Calculated properties

At the r2SCAN+rVV10 level, Tl2AgAuTe2 (P-6m2) shows a density of states at the Fermi energy of 0.012 per eV per atom. According to r2SCAN meta-GGA, Zn$_5$Au$_2$Co (I4/mmm) has a density of states at the Fermi energy of 0.23 per eV per atom.